Computed values

Compound & Symmetry & System & Theory & Remark & Result \\
\hline
breakdown of CH$_2$C(O)CHC(C)O already adsorbed on ruthenium (10$\bar{1}$1) into CH$_2$C(O)CHCO* and adsorbed C & - & - & r2SCAN+rVV10//rev-vdW-DF2 & not checked against measurements & ΔE$_{rxn}$ (species adsorbed separately) -1.03 eV \\
InGaZnO$_4$ quenched into the amorphous state at 270 K ps⁻¹ & - & O atom (neighbours Zn at 1.86 Å (which has 3 O), Ga at 1.92 Å (4 O), Zn at 2.14 Å (5 O), In at 2.27 Å (5 O); 3.47 Å from the defect) at an O vacancy (charge +2; the missing O was bonded to 1 In and 2 Zn; nearest metals Zn at 2.6 Å, Zn at 2.7 Å, In at 3.1 Å, Zn at 3.5 Å and Ga at 3.6 Å) & HSE06 ΔSCF on r2SCAN geometries & not checked against measurements; a learned potential made the glass; includes a lasting rearrangement of the glass; without the cell's charged background, about 0.2 eV higher per unit of positive charge & O 1s chemical shift in binding energy, referenced to the average of all O sites in the defect-free film 1.03 eV \\
bare Mo(110) slab & - & reaction C4H10O3P* → C4H10O2P* + O* at a full inhibitor layer of butylphosphonic acid (bound by BuPO3H2 → PC4H10O3* + ½ H2; 5.9 per nm²), 1.54 nm² cell & optB88-vdW//r2SCAN+rVV10 & r2SCAN+rVV10 missed its lab check on layers' densities and losses; a structure isn't fully relaxed; other bonds change too & activation energy 1.45 eV \\
Al(CH$_3$CH(CH$_3$)O)I2 adspecies on the Al-terminated (110) surface of Al$_3$Ti & - & - & detailed balance with unit sticking on RPBE//rev-vdW-DF2 & the same calculation in rev-vdW-DF2 missed its lab check on binding energies & common logarithm of the desorption rate coefficient k$_{des}$ in s⁻¹ at 200 °C 3.1; common logarithm of the desorption rate coefficient k$_{des}$ in s⁻¹ at 300 °C 5.8; common logarithm of the desorption rate coefficient k$_{des}$ in s⁻¹ at 400 °C 7.6 \\
(NH$_2$ + H)/Si(100)-(2×1) with one pair on every dimer and all pairs oriented alike along the row & - & band of the bend of NH bonded to Mo and Si (the higher in wavenumber of 2 such; one mode per cell) at the reacting site after the step N-H* + MoO2Cl2 → N-MoO2Cl* + HCl, 1.2 nm² cell & r2SCAN+rVV10 & not checked against measurements; this method's intensities are noisy on Si and Ge, and weak ones by twofold or more; the product may have lower forms & infrared intensity per cell for polarization perpendicular to the surface 23 km/mol \\
hydroxylated ($\bar{1}$11) face of monoclinic-phase HfO$_2$ bearing 2.3 terminal and 2.3 bridging OH groups per square nanometer & - & Hf atom (in C4H13HfN2O; bonded to O and 2 N, and to 2 O of the surface) of the adsorbed product of the step O-Hf(NMe2)3* + H2O → O-Hf(NMe2)2(OH)* + HNMe2 (earlier: Hf(NMe2)4 binds at O-H and loses NMe2 as HNMe2), coverage 0.76 per nm² & r2SCAN ΔSCF on r2SCAN+rVV10 geometries & not checked against measurements; the product may have lower forms; less sure for a transition metal in a compound & Hf 4f7/2 chemical shift ΔE$_B$ relative to Hf with 4 N nearest neighbours in Hf(NMe2)4 vapour 0.75 eV; initial-state part of the Hf 4f7/2 shift (relative to Hf bonded to 4 N in gaseous Hf(NMe2)4) 1.43 eV; final-state (screening) part of the Hf 4f7/2 shift (relative to Hf bonded to 4 N in gaseous Hf(NMe2)4) -0.68 eV \\
amidinate ligand loss (Al(Me-amd)I* → AlI* + Me-amd*) on the Al/Co termination of CoAl(110) & - & Me-amd: N,N'-dimethylacetamidinate & harmonic transition-state theory on r2SCAN+rVV10//rev-vdW-DF2 & the same calculation in rev-vdW-DF2 missed its lab check on barriers; the barrier may be far too high, as the path may not begin at the reactant's lowest pose; the slab's lower magnetic state isn't used & log10 of the site-normalized backward rate constant in s⁻¹ at unit coverages, 300 °C 9.2 \\
amorphous SiO2 on amorphous InGaZnO4 & - & Ga atom (bonded to 3 O at 1.79 to 1.85 Å and 1 F at 1.90 Å; bonded to the added F; 2.7 Å into the amorphous InGaZnO4 from the interface) at an O vacancy with added F (charge +1; 1.3 Å into the amorphous InGaZnO4 from the interface) in a stack & HSE06 ΔSCF & atoms' shifts narrowly missed their lab check; one small model of the interface; includes a wider rearrangement of the stack & XPS binding-energy shift of Ga 2p from the same atom's defect-free value 0.77 eV \\
Rh_3 on the (101) face of α-cristobalite SiO$_2$, single silanol number 4.9 OH/nm² & - & lowest form found, unreacted with the surface & rev-vdW-DF2 & the same calculation in r2SCAN+rVV10 missed its lab check; may include a change of the surface itself; rests on an intact structure that is metastable against reacting with the surface & cluster binding energy per atom vs. separated adatoms on the surface (positive = bound) 1.39 eV; energy required to detach a single atom from the cluster onto the bare surface as an isolated adatom 2.56 eV \\
bare Cu(111) slab & - & reaction Ru(EtCp)2 → Ru(EtCp)* + EtCp* (Ru(EtCp)2 = bis(ethylcyclopentadienyl)ruthenium), 0.88 nm² cell, gas at 10 Pa & transition-state theory on rev-vdW-DF2//r2SCAN+rVV10 & this method missed its lab check on sticking probabilities; crowded by its periodic images; from a constrained structure, not a true saddle; the product can fall back, so it assumes a further step that takes 1 s; with estimated vibrations & common logarithm of the net per-site reaction rate in s⁻¹ at 150 °C, competition from other reactions ignored -10.2; common logarithm of the net per-site reaction rate in s⁻¹ at 250 °C, competition from other reactions ignored -10.7; common logarithm of the net per-site reaction rate in s⁻¹ at 350 °C, competition from other reactions ignored -11.0; common logarithm of the net per-site reaction rate in s⁻¹ at 450 °C, competition from other reactions ignored -11.2 \\
Ru_6/β-Si$_3$N$_4$(10$\bar{1}$0) with surface NH$_2$ and NH densities of 4.5 and 4.5 nm⁻², respectively & - & lowest form found, unreacted with the surface & r2SCAN+rVV10 & this method missed its lab check; rests on an intact structure that is metastable against reacting with the surface & splitting energy into 3-atom + 3-atom adsorbed clusters 5.16 eV \\
transition state of the gas-phase ligand exchange Ru(C2H5)Cp(CO)2 + AlH3 → RuHCp(CO)2 + AlH2(C2H5) & - & singlet path & ωB97X-D3(BJ) & - & Ru···C separation in the bond undergoing cleavage 2.83 Å; Mayer bond order of the breaking Ru–C bond 0.23; Al···H separation in the bond undergoing cleavage 1.64 Å; Mayer bond order of the breaking Al–H bond 0.65; r_Ru–H (forming bond) 2.35 Å; Mayer bond order of the forming Ru-H bond 0.22 \\
HfCuGe$_2$ (hafnium copper germanide) & No. 129 & r2SCAN structure & HSE06 + Boltzmann transport with a constant mean free path & not checked against measurements & transverse ordinary magnetoresistance Δρ/ρ$_0$ (three-axis mean, B × mean free path = 100 T·nm) 1.9 %; transverse ordinary magnetoresistance Δρ/ρ$_0$ (three-axis mean, B × mean free path = 1000 T·nm) 55 %; orbital Δρ$_∥$/ρ$_0$ averaged over three axes at Bℓ = 100 T·nm 1.2 %; orbital Δρ$_∥$/ρ$_0$ averaged over three axes at Bℓ = 1000 T·nm 30 % \\
Pt(111) with 3.7 Cl per nm² on its terrace & - & etch step *PtCl3 + *Cl → PtCl4(g) (the Pt is an adatom, and takes Cl from the terrace), 1.07 nm² cell & transition-state theory on r2SCAN+rVV10 & not checked against measurements; a higher saddle may lie on the way; its electronic state is in doubt; the products lie above the transition state & base-10 logarithm of the rate constant over the barrier, in s⁻¹, at 25 °C 4.1; base-10 logarithm of the rate constant over the barrier, in s⁻¹, at 250 °C 7.8; base-10 logarithm of the rate constant over the barrier, in s⁻¹, at 600 °C 9.8 \\
the reaction PH* → H* + P* on Si-terminated CoSi2(111) & - & - & harmonic transition-state theory on r2SCAN+rVV10//rev-vdW-DF2 & the same calculation in rev-vdW-DF2 missed its lab check on barriers & lg(k$_{fwd}$/s⁻¹) at 200 °C 6.2; lg(k$_{fwd}$/s⁻¹) at 300 °C 7.5; lg(k$_{fwd}$/s⁻¹) at 400 °C 8.3; log10 of the site-normalized backward rate constant in s⁻¹ at unit coverages, 300 °C 6.7 \\
NbC & Fm-3m & H trapped at a vacancy of Nb, H next to 1 C & r2SCAN & - & shortest H-C interatomic distance 1.10 Å; distance from H to the nearest occupied ideal C lattice site 1.09 Å; shortest H–V_Nb distance 1.2 Å \\
SiGe:P (F-43m, N_P = 3.7×10²⁰ cm⁻³, 1.56% of Si sites) & - & ordered alloy, periodic array of neutral dopants, at the undoped r2SCAN lattice, no spin-orbit coupling & r2SCAN & the same calculation in HSE06 missed its lab check & Fermi level relative to the valence band maximum 0.898 eV; optical effective mass of the conduction electrons 0.346 m_e; bare plasma energy 1.21 eV \\
anatase-type TiO$_2$ with Ti-site co-doping by 1 Ba and 2 Ta per 16 formula units & - & lowest arrangement found, stress-free, space group P1, the ideal anatase cell's axes a ≤ b & PBEsol & not checked against measurements & unit-cell edge length a 3.787 Å; unit-cell edge length b 3.798 Å; c lattice parameter 10.238 Å; formula-unit volume 36.81 Å^3; largest deviation of α, β or γ from 90° 0.9 degrees \\
the gas-phase dissociative ionization e⁻ + SiMe(OEt) → Si(OEt)⁺ + CH3 + 2 e⁻ & - & - & r2SCAN-D4//ωB97X-D3(BJ) & not checked against measurements & thermodynamic threshold (T = 0 K) 9.15 eV \\
the aqueous cleavage of the Al-O bond of Al(OH)2(H2O)-OSi(OH)3 (a cluster model of a silicate of Al) by H3PO4 & - & 3 further explicit waters, etchant at 1 mol/L, a path on which the metal first binds the new group & LC-ωPBE-D3(BJ)/SMD//B3LYP-D4 & this method missed its lab check; includes the metal's uptake of water; the metal may hold too few waters; forms with a further bridge, which can be much lower, were left out & Gibbs free energy of association of the separated reactants into the reactant complex at 25 °C -13.4 kJ mol⁻¹; ΔG$_{TS1}$ relative to the sum of the isolated reactants (Al–O bond making, T = 25 °C) 5.7 kJ mol⁻¹; ΔG for forming the first intermediate, with the bond unbroken and a new non-water ligand on the metal, from the separate reactants at 25 °C -3.7 kJ mol⁻¹; relative Gibbs energy of TS2 (2 H transfers, 25 °C, separated reactants = 0) -2.4 kJ mol⁻¹; ΔG(IM2) relative to isolated reactants (bond unbroken, new metal-bound group other than H₂O, T = 25 °C) -40.4 kJ mol⁻¹; Gibbs free energy change at 25 °C from the separated reactants to the third transition state (2 H transfers) -4.6 kJ mol⁻¹ \\
zincblende zinc sulphide & No. 216 & S vacancy (V$_{\mathrm{S}}$), in its lowest form at each charge & r2SCAN & not checked against measurements & Ω$_{rel}$ for q = +2 with E$_F$ at the valence-band maximum 21.3 Å^3; relaxation volume (charge state +2, electron reservoir at the CBM) 40.0 Å^3; strain derivative of the defect formation energy, dE_f/dε, for biaxial tension in the (001) plane, q = +2, E$_F$ at the VBM -84 meV/%; strain coefficient of the formation energy for uniaxial stress along [110], tension positive, charge state q = +2, E$_F$ = VBM -43 meV/% \\
interstitial F in a stack of amorphous SiO2 between Ru(0001) electrodes with 1.1 more O per nm² & - & 1.7 Å from the electrode's outer plane at interface 1, 10.5×10¹³ per cm² & r2SCAN & one site in one model; not checked against measurements & formation energy with the electron reservoir at the electrode Fermi level and F$_2$ molecules as the atomic reservoir -3.37 eV \\
clean Si(001)-(2×1) with one Sn atom in the nearest equivalent top-layer site not bonded to the reaction site & - & reaction SiH4(g) → SiH3* + H* (dissociative adsorption) at the two atoms of one dimer (bare Si and bare Si), 2.36 nm² cell & transition-state theory on r2SCAN+rVV10 & this method missed its lab check on barriers & common logarithm of the barrier-crossing frequency per free site, in s⁻¹, from the gas at 1 Torr and 400 °C 3.4; common logarithm of the barrier-crossing frequency per free site, in s⁻¹, from the gas at 1 Torr and 600 °C 3.3; common logarithm of the barrier-crossing frequency per free site, in s⁻¹, from the gas at 1 Torr and 800 °C 3.3; common logarithm of the barrier-crossing frequency per free site, in s⁻¹, from the gas at 1 Torr and 1000 °C 3.4; log10(k/s⁻¹) from the adsorbed state at 400 °C 10.3; log10(k/s⁻¹) from the adsorbed state at 600 °C 10.6 \\
EI fragmentation ZnCl$_2$(CO) + e⁻ → [CO]⁺ + ZnCl$_2$ + 2e⁻ (gas phase) & - & - & ωB97M-V//ωB97X-D3(BJ) & not checked against measurements & thermodynamic threshold (T = 0 K) 14.36 eV \\
gaseous Ta(NH2)4 & - & name: tetraamidotantalum & CCSD(T)//ωB97X-D3(BJ) & not checked against measurements; the ion is at best metastable & adiabatic electron affinity E$_{ea}$ 0.01 eV; anion vertical detachment energy 0.68 eV \\
bare TiN (100) substrate & - & surface Ti atom (bonded to 5 N, and to O of the adsorbate; level with the adsorbate-free surface's top heavy atom; one of 2 alike) beside intact adsorbed CO2, coverage 0.86 per nm² & PBEsol ΔSCF on r2SCAN+rVV10 geometries & its lab check passed, but had no case like this & ΔBE(Ti 2p3/2) vs. the substrate peak 0.25 eV \\
dipolar dissociation (DD) channel e⁻ + GeCl(NH$_2$)$_2$ → Cl⁻ + [Ge(NH$_2$)$_2$]⁺ + e⁻ (gas phase) & - & - & ωB97M-V//ωB97X-D3(BJ) & not checked against measurements & thermodynamic threshold (T = 0 K) 7.07 eV \\
3C-SiC & F-43m & W on C's site, charge +2, W relaxed off the site, no free-carrier scattering, 1e20 defects/cm³ & r2SCAN + T-matrix and Boltzmann transport & this method missed its lab check on dopants that give free carriers; the defect's scattering is probably a little low; may not be converged in the phonon mesh & phonon thermal conductivity at 300 K with defect-induced force-constant changes but no mass difference 244 W/m·K \\
O vacancy near the amorphous Al$_2$O$_3$/amorphous SiO$_2$ interface & - & 1.2 Å into the amorphous Al2O3 from interface 2, at a site bonded to 2 Al, Fermi level at the VBM of amorphous Al2O3, against O2 molecules & HSE06 & one site in one model; not checked against measurements & defect formation energy in charge state +1 3.39 eV; defect formation energy in charge state 0 5.67 eV \\
orthorhombic germanium selenide & - & Ga-for-Ge substitution (Ga$_{\mathrm{Ge}}$) & r2SCAN+rVV10 & - & Q$_{Bader}$(Ga), q = +1 1.02 e; Q$_{Bader}$(Ga), q = 0 0.75 e; Q$_{Bader}$(Ga), q = -1 0.55 e \\
(111) facet of SrF$_2$ & - & reaction Sr(py)* + 2 F* → Sr vacancy + SrF2(py)(g) (py = pyridine) at a top Sr atom (originally bonded to 7 F), 1.29 nm² cell & rev-vdW-DF2//r2SCAN+rVV10 & not checked against measurements & etch product desorption energy 5.86 eV \\
gas-phase reaction Ni(EtCp)2 + H2O → Ni(EtCp)(OH) + EtCpH & - & - & ωB97M-V//PBE0-D3(BJ) & not checked against measurements & ΔH$_{rxn}$ at 298 K 95.6 kJ mol⁻¹; reaction Gibbs free energy at 298 K and 1 bar 81 kJ mol⁻¹; reaction Gibbs free energy at 500 K and 1 bar 70 kJ mol⁻¹; reaction Gibbs free energy at 700 K and 1 bar 59 kJ mol⁻¹ \\